{"compound": "amorphous InGaZnO₄", "system": "O atom (bonded to 1 In and 3 Ga; to 1 In and 2 Ga without the defect; 3.92 Å from the defect) at an O vacancy holding two H (charge +2; as one H on metal and a hydroxyl; the missing O was bonded to 2 Ga and 1 Zn; nearest metals Ga at 2.0 Å, Zn at 2.1 Å, Ga at 2.5 Å, Ga at 3.1 Å and In at 3.4 Å)", "method": "LAK on r2SCAN geometries", "remark": "such values missed their lab check; a learned potential made the glass", "C_Q(¹⁷O) [MHz]": -1.16}
{"compound": "a-InGaZnO (In:Ga:Zn = 5:1:3)", "system": "O atom (bonded to 3 In and 1 Zn at 1.95 to 2.31 Å), no defects, quench #2", "method": "r2SCAN with semicore states", "remark": "such values missed their lab check; a learned potential made the glass", "C_Q(¹⁷O) [MHz]": 1.75}
{"compound": "Ga-Zn-O in the amorphous phase (Ga:Zn at. ratio 5:1)", "system": "O atom (bonded to 3 Ga; 2.67 Å from the defect) at interstitial H (charge -1; as H on metal; nearest metals Ga at 1.6 Å, Ga at 2.4 Å, Ga at 2.9 Å, Ga at 3.0 Å and Zn at 3.1 Å)", "method": "r2SCAN", "remark": "such values missed their lab check; a learned potential made the glass; usually not the lowest form at this charge", "C_Q(¹⁷O) [MHz]": 3.93, "electric field gradient asymmetry parameter": 0.68}
{"compound": "Ga-Zn-O in the amorphous phase (Ga:Zn at. ratio 1:2)", "system": "O atom (bonded to 2 Ga and 1 Zn; 2.75 Å from the defect) (the higher in coupling of 2 such) at an O vacancy (charge +2; the missing O was bonded to 1 Ga and 2 Zn; nearest metals Zn at 2.1 Å, Ga at 2.5 Å, Zn at 2.5 Å, Ga at 2.6 Å and Ga at 3.7 Å)", "method": "r2SCAN", "remark": "such values missed their lab check; a learned potential made the glass", "C_Q(¹⁷O) [MHz]": 5.12, "electric field gradient asymmetry parameter": 0.60}
{"compound": "a-InGaZnO (In:Ga:Zn = 2:1:2)", "system": "O atom (bonded to 3 In and 1 Zn; 3.50 Å from the defect) at interstitial H (charge -1; as H on metal; nearest metals In at 1.8 Å, Zn at 1.8 Å, In at 3.0 Å, Zn at 3.1 Å and Zn at 3.2 Å)", "method": "HSE06 on r2SCAN geometries", "remark": "such values missed their lab check; a learned potential made the glass; usually not the lowest form at this charge", "C_Q(¹⁷O) [MHz]": -2.27}
{"compound": "a-InGaZnO (In:Ga:Zn = 10:1:1)", "system": "O atom (bonded to 3 In at 2.06 to 2.18 Å) (the lower in coupling of 2 such), no defects, quench #1", "method": "LAK on r2SCAN geometries", "remark": "such values missed their lab check; a learned potential made the glass", "C_Q(¹⁷O) [MHz]": -3.73}
{"compound": "In-Zn-O in the amorphous phase (In:Zn at. ratio 1:1)", "system": "O atom (bonded to 2 In and 1 Zn; to 3 In and 1 Zn without the defect; 3.03 Å from the defect) at an O vacancy holding one H (charge -1; as H on metal; the missing O was bonded to 2 In and 1 Zn; nearest metals In at 1.6 Å, In at 1.8 Å, Zn at 2.3 Å, In at 3.2 Å and In at 3.3 Å)", "method": "LAK on r2SCAN geometries", "remark": "such values missed their lab check; a learned potential made the glass; the structure isn't a minimum in HSE06; it may ionize in a larger cell; metals trap two of the electrons, and in HSE06 such forms are almost never as stable as charge +1", "C_Q(¹⁷O) [MHz]": 3.02}
{"compound": "amorphous In-Ga-Zn oxide (In:Ga:Zn = 1:1:2)", "system": "O atom (bonded to 1 In, 1 Ga and 2 Zn; 3.12 Å from the defect) at interstitial H (charge +1; as a hydroxyl; nearest metals Zn at 2.6 Å, In at 2.6 Å, In at 2.8 Å, Zn at 2.8 Å and Ga at 3.0 Å)", "method": "HSE06 on r2SCAN geometries", "remark": "such values missed their lab check; a learned potential made the glass", "C_Q(¹⁷O) [MHz]": 2.19}
{"compound": "a-InGaZnO (In:Ga:Zn = 4:1:1)", "system": "O atom (bonded to 3 In and 1 Zn; to 2 In and 1 Zn without the defect; 3.86 Å from the defect) at an O vacancy holding one H (charge +1; as H on metal; the missing O was bonded to 3 In and 1 Zn; nearest metals Zn at 1.9 Å, In at 2.1 Å, In at 2.2 Å, In at 2.4 Å and In at 3.6 Å)", "method": "LAK on r2SCAN geometries", "remark": "such values missed their lab check; a learned potential made the glass", "C_Q(¹⁷O) [MHz]": -1.73}
{"compound": "In-Ga-O in the amorphous phase (In:Ga at. ratio 3:1)", "system": "O atom (bonded to 3 In; to 4 In without the defect; 2.40 Å from the defect) at an O vacancy (charge +2; the missing O was bonded to 3 In and 1 Ga; nearest metals In at 2.4 Å, In at 2.4 Å, In at 2.7 Å, Ga at 3.0 Å and Ga at 3.5 Å)", "method": "LAK on r2SCAN geometries", "remark": "such values missed their lab check; a learned potential made the glass; includes a lasting rearrangement of the glass", "C_Q(¹⁷O) [MHz]": 5.06}
{"compound": "amorphous In2O3", "system": "O atom (bonded to 3 In at 2.14 to 2.27 Å), defect-free, quenched sample 2", "method": "r2SCAN with semicore states", "remark": "such values missed their lab check; a learned potential made the glass; the sign means little, as η is near 1", "C_Q(¹⁷O) [MHz]": -3.78}
{"compound": "amorphous In-Ga-Zn oxide (In:Ga:Zn = 4:2:3)", "system": "O atom (bonded to 3 In and 1 Ga; 2.91 Å from the defect) at an O vacancy (charge +2; the missing O was bonded to 2 In, 1 Ga and 1 Zn; nearest metals Zn at 1.8 Å, Ga at 2.5 Å, In at 2.6 Å, In at 2.7 Å and Zn at 3.5 Å)", "method": "LAK on r2SCAN geometries", "remark": "such values missed their lab check; a learned potential made the glass; the structure isn't a minimum in HSE06", "C_Q(¹⁷O) [MHz]": 2.40}
{"compound": "a-InGaZnO (In:Ga:Zn = 1:3:6)", "system": "O atom (bonded to 2 Ga and 2 Zn; to 1 Ga and 2 Zn without the defect; 2.74 Å from the defect) at interstitial H (charge -1; as H on metal; nearest metals Zn at 1.6 Å, Zn at 1.7 Å, Zn at 2.7 Å, Zn at 3.0 Å and Zn at 3.0 Å)", "method": "HSE06 on r2SCAN geometries", "remark": "such values missed their lab check; a learned potential made the glass; usually not the lowest form at this charge", "C_Q(¹⁷O) [MHz]": -3.07}
{"compound": "a-InGaZnO (In:Ga:Zn = 1:4:1)", "system": "O atom (bonded to 3 Ga; 3.63 Å from the defect) at interstitial H (charge +1; as a hydroxyl; nearest metals Ga at 2.3 Å, Zn at 2.5 Å, Ga at 2.5 Å, Ga at 2.5 Å and Zn at 2.8 Å)", "method": "HSE06 on r2SCAN geometries", "remark": "such values missed their lab check; a learned potential made the glass", "C_Q(¹⁷O) [MHz]": 4.52}
{"compound": "amorphous Ga-Zn oxide (Ga:Zn = 2:1)", "system": "O atom (bonded to 3 Ga at 1.88 to 1.92 Å), defect-free, quenched sample 2", "method": "r2SCAN", "remark": "such values missed their lab check; a learned potential made the glass", "C_Q(¹⁷O) [MHz]": 6.18, "electric field gradient asymmetry parameter": 0.41}
{"compound": "a-InGaZnO (In:Ga:Zn = 1:3:2)", "system": "O atom (bonded to 2 In, 1 Ga and 1 Zn; 2.58 Å from the defect) at an O vacancy (charge 0; the missing O was bonded to 3 In and 1 Ga; nearest metals Ga at 1.7 Å, In at 2.2 Å, In at 2.5 Å, In at 2.6 Å and Zn at 3.1 Å)", "method": "r2SCAN", "remark": "such values missed their lab check; a learned potential made the glass", "C_Q(¹⁷O) [MHz]": 3.51, "electric field gradient asymmetry parameter": 0.72}
{"compound": "amorphous In-Zn oxide (In:Zn = 1:2)", "system": "O atom (bonded to 1 In and 3 Zn; 3.08 Å from the defect) at interstitial H (charge -1; as a hydroxyl; nearest metals Zn at 2.5 Å, Zn at 2.5 Å, Zn at 2.7 Å, In at 2.9 Å and Zn at 3.1 Å)", "method": "r2SCAN", "remark": "such values missed their lab check; a learned potential made the glass; it may ionize in a larger cell; metals trap two of the electrons, and in HSE06 such forms are almost never as stable as charge +1; includes a lasting rearrangement of the glass", "C_Q(¹⁷O) [MHz]": 2.94, "electric field gradient asymmetry parameter": 0.25}
{"compound": "amorphous In-Zn oxide (In:Zn = 1:3)", "system": "O atom (bonded to 1 In and 3 Zn at 1.91 to 2.24 Å), defect-free, quenched sample 4", "method": "LAK on r2SCAN geometries", "remark": "such values missed their lab check; a learned potential made the glass; the sign means little, as η is near 1", "C_Q(¹⁷O) [MHz]": -2.04}
{"compound": "amorphous In-Ga-Zn oxide (In:Ga:Zn = 2:1:1)", "system": "O atom (bonded to 1 In and 2 Ga; to 1 In, 2 Ga and 1 Zn without the defect; 2.02 Å from the defect) at an O vacancy (charge +2; the missing O was bonded to 2 In, 1 Ga and 1 Zn; nearest metals Zn at 2.2 Å, Ga at 2.4 Å, In at 2.4 Å, In at 2.6 Å and Zn at 3.5 Å)", "method": "HSE06 on r2SCAN geometries", "remark": "such values missed their lab check; a learned potential made the glass", "C_Q(¹⁷O) [MHz]": 5.20}
{"compound": "a-InGaZnO (In:Ga:Zn = 3:1:1)", "system": "O atom (bonded to 2 Ga and 1 Zn; 3.33 Å from the defect) at an O vacancy (charge +2; the missing O was bonded to 2 In and 1 Ga; nearest metals Ga at 1.9 Å, In at 2.2 Å, In at 2.2 Å, In at 3.4 Å and In at 3.8 Å)", "method": "HSE06 on r2SCAN geometries", "remark": "such values missed their lab check; a learned potential made the glass; includes a lasting rearrangement of the glass", "C_Q(¹⁷O) [MHz]": 4.42}
{"compound": "amorphous Ga₂O₃", "system": "O atom (bonded to 3 Ga; 3.30 Å from the defect) at an O vacancy holding one H (charge -1; as H on metal; the missing O was bonded to 3 Ga; nearest metals Ga at 1.3 Å, Ga at 1.8 Å, Ga at 2.5 Å, Ga at 3.0 Å and Ga at 3.1 Å)", "method": "LAK on r2SCAN geometries", "remark": "such values missed their lab check; a learned potential made the glass; metals trap two of the electrons, and in HSE06 such forms are almost never as stable as charge +1", "C_Q(¹⁷O) [MHz]": 4.93}
{"compound": "amorphous In-Ga-Zn oxide (In:Ga:Zn = 5:1:6)", "system": "O atom (bonded to 2 In and 1 Zn at 1.98 to 2.08 Å), defect-free, quenched sample 3", "method": "HSE06 on r2SCAN geometries", "remark": "such values missed their lab check; a learned potential made the glass", "C_Q(¹⁷O) [MHz]": 5.34}
{"compound": "amorphous In-Ga oxide (In:Ga = 1:5)", "system": "O atom (bonded to 1 In and 2 Ga; 3.40 Å from the defect) at an O vacancy (charge +2; the missing O was bonded to 3 Ga; nearest metals Ga at 2.1 Å, Ga at 2.6 Å, Ga at 2.7 Å, Ga at 3.1 Å and Ga at 3.4 Å)", "method": "HSE06 on r2SCAN geometries", "remark": "such values missed their lab check; a learned potential made the glass; includes a lasting rearrangement of the glass", "C_Q(¹⁷O) [MHz]": 6.26}
{"compound": "a-InGaZnO (In:Ga:Zn = 1:1:4)", "system": "O atom (bonded to 1 Ga and 3 Zn; 3.29 Å from the defect) at an O vacancy (charge 0; the missing O was bonded to 1 In, 1 Ga and 1 Zn; nearest metals Ga at 1.4 Å, In at 1.8 Å, Zn at 2.5 Å, In at 3.5 Å and In at 3.5 Å)", "method": "LAK on r2SCAN geometries", "remark": "such values missed their lab check; a learned potential made the glass", "C_Q(¹⁷O) [MHz]": -2.17}